{"compound": "the reaction SiI3N(C(CH3)(NCH(CH3)2))(CH(CH3)2)* → SiI2N(C(CH3)(NCH(CH3)2))(CH(CH3)2)* + I* on Si-terminated CoSi2(111)", "method": "harmonic transition-state theory on RPBE//rev-vdW-DF2", "log10 of the reverse rate coefficient in s⁻¹ per surface site at 300 °C, for unit coverages of the reacting species": -0.4, "log10 of the reactive uptake coefficient per gas-surface collision at T = 300 °C": -20.2}
{"compound": "CH3CO* dissociation to CH2CO* + H* on Si-terminated IrSi(011) (cell axes ordered b < a < c)", "method": "harmonic transition-state theory on RPBE//rev-vdW-DF2", "log10 of the forward rate constant in s⁻¹ at 200 °C": 0.4, "log10 of the forward rate constant in s⁻¹ at 300 °C": 2.5, "log10 of the forward rate constant in s⁻¹ at 400 °C": 4.0, "log10 of the reverse rate coefficient in s⁻¹ per surface site at 300 °C, for unit coverages of the reacting species": 6.0}
{"compound": "adsorbed SiHCl2 on a NiSi(111) surface terminated by nickel and silicon and already carrying 1.9 acetylacetonate ligands per square nanometer", "system": "1.54 nm² cell, acac: acetylacetonate", "method": "RPBE//rev-vdW-DF2", "remark": "the same calculation in rev-vdW-DF2 missed its lab check on clean surfaces; the clean surface's cell may differ in width", "ΔE_ads relative to the clean surface (positive = weaker adsorption) [eV]": 0.40}
{"compound": "C", "space_group": "Fd-3m", "system": "Mg on C's site, charge +1, 3 unpaired electrons, no free-carrier scattering", "method": "r²SCAN + T-matrix and Boltzmann transport", "remark": "this method missed its lab check on dopants that give free carriers; leaves out scattering by the defect's spin or reorientation", "defect density threshold for 10% suppression of κ_ph at T = 300 K [cm^-3]": 1.7e+18, "defect density threshold for 50% suppression of κ_ph at T = 300 K [cm^-3]": 2.5e+19}
{"compound": "antipolar orthorhombic (Pbca) ZrO2 with Ge on 12.5% of the cation sites, with the dopants clustered on neighbouring sites", "system": "no applied stress or strain, modeled with a Zr28Ge4O64 cell", "method": "r²SCAN+rVV10", "V/N_cation [Å³]": 33.06}
{"compound": "beta-N4Si3", "space_group": "P63/m", "system": "P substituting for Si neighboring P substituting for Si, charge -2, atom: P with 2 N at 1.79 to 1.80 Å and 1 Si at 2.23 Å, part of the defect", "method": "r²SCAN ΔSCF", "remark": "such values missed their lab check, which had only other elements", "ΔE_B(P 2p) relative to P_Si (q = +1) [eV]": -6.61, "initial-state term of ΔE_B(P 2p) (reference: P on the Si site, defect charge +1) [eV]": -6.31, "final-state component of the P 2p CLS (vs. P_Si with q = +1) [eV]": -0.30}
{"compound": "CH3N(CH2)CH2CN(CH3)CH3 adsorbed on the Ni(111) surface", "method": "r²SCAN+rVV10//rev-vdW-DF2", "remark": "the same calculation in rev-vdW-DF2 missed its lab check", "ΔE_f (vs. CH4(g), NH3(g), H2(g)) [eV]": 5.82}
{"compound": "one Ta atom on free-standing monolayer 1H-WSe2 with two neighbouring empty Se columns", "method": "rev-vdW-DF2 on r²SCAN+rVV10 geometries", "remark": "not checked against measurements; leaving the opening costs more", "permeation barrier across the sheet, referenced to the landing site [eV]": 1.27}
{"compound": "4H-CSi", "system": "silicon vacancies, 4H, Si(k) site, q = +2, defect concentration 1×10²⁰ cm⁻³, free-carrier scattering neglected, directionally averaged", "method": "r²SCAN + T-matrix and Boltzmann transport", "remark": "this method missed its lab check on dopants that give free carriers; the defect's scattering is probably a little low; the change in the bonds probably reaches beyond the atoms calculated; rough, as its electronic state depends on the k-points; a lower structure may have been missed; this charge state may not be the stable one; sensitive to a small gap between the defect's levels", "lattice contribution to the thermal conductivity at 200 K [W/mK]": 225, "lattice contribution to the thermal conductivity at 400 K [W/mK]": 110, "lattice contribution to the thermal conductivity at 600 K [W/mK]": 78.7}
{"compound": "PtTl2", "space_group": "I4/mcm", "system": "relaxed using the r2SCAN functional", "method": "r²SCAN", "G/A (ballistic) across (001) [×10¹⁵ S/m²]": 0.406, "G/A (ballistic) across (100) [×10¹⁵ S/m²]": 0.503, "G/A (ballistic) across (110) [×10¹⁵ S/m²]": 0.478, "G/A (ballistic) across (101) [×10¹⁵ S/m²]": 0.427, "G/A (ballistic) across (111) [×10¹⁵ S/m²]": 0.451}
{"compound": "one Ta dopant at a first-layer Nb lattice site of the Nb(110) slab", "method": "RPBE on rescaled rev-vdW-DF2 geometries", "remark": "the same calculation in rev-vdW-DF2 missed its lab check on pure metals", "E_f(Ta_Nb) with respect to solid Ta and Nb [eV]": 0.16, "energy change on moving the impurity to this site from an equivalent site 4.6 Å below the surface [eV]": 0.18}
{"compound": "clean Cu(111)", "system": "surface Cu atom (bonded to 9 Cu, and to C of the adsorbate; 0.1 Å above the adsorbate-free surface's top heavy atom; Cu-Cu 2.52 to 2.56 Å, Cu-adsorbate C 1.84 Å) beside reacted Cr(CO)6 (split into C5CrO5 (on Cu) and CO (on Cu)), 1.14 nm⁻² coverage", "method": "PBEsol ΔSCF on r²SCAN+rVV10 geometries", "remark": "its lab check passed, but had no case like this; other products may be lower", "Cu 2p3/2 binding energy (referenced to the Fermi level, calibrated to one measured line) [eV]": 933.44, "Cu 2p3/2 chemical shift referenced to the substrate's own Cu 2p3/2 line [eV]": 0.63}
{"compound": "Ge3PdSr", "space_group": "I4mm", "system": "relaxed using the r2SCAN functional", "method": "HSE", "G/A (ballistic) across (001) [×10¹⁵ S/m²]": 0.378, "G/A (ballistic) across (100) [×10¹⁵ S/m²]": 0.527, "G/A (ballistic) across (110) [×10¹⁵ S/m²]": 0.527, "G/A (ballistic) across (101) [×10¹⁵ S/m²]": 0.513, "G/A (ballistic) across (111) [×10¹⁵ S/m²]": 0.518}
{"compound": "formerly bare NiO(100) after exchanging 2.9 O per nm² for Cl at 2 Cl per O", "system": "reaction O(surface) + 2 HCl(g) → 2 Cl(surface) + H2O(g), in-plane supercell area: 1.38 nm2", "method": "HSE06//r²SCAN+rVV10", "remark": "not checked against measurements; a rebuilt layer, which a real surface needn't reach", "mean energy of reaction for building up this coverage from zero [eV]": -1.17, "coverage-averaged reaction energy, 0.7 nm⁻² → this coverage [eV]": -1.26}
{"compound": "an O vacancy near the interface of monoclinic ZrO2(001) on amorphous SiO2", "system": "5.9 Å into the monoclinic ZrO2 from interface 1, at a site bonded to 3 Zr", "method": "TASK", "remark": "one site in one model; the same calculation in HSE06 missed its lab check", "+2/+1 transition energy with respect to the valence-band top of monoclinic ZrO2 [eV]": 3.27, "+1/0 transition energy with respect to the valence-band top of monoclinic ZrO2 [eV]": 3.75, "0/-1 transition energy with respect to the valence-band top of monoclinic ZrO2 [eV]": 4.70}
{"compound": "appearance of H⁺ from gaseous BH2(NCO) under electron impact (co-products: BH(NCO) + 2 e⁻)", "method": "r²SCAN-D4//ωB97X-D3(BJ)", "remark": "not checked against measurements", "thermodynamic threshold energy at 0 K [eV]": 17.72}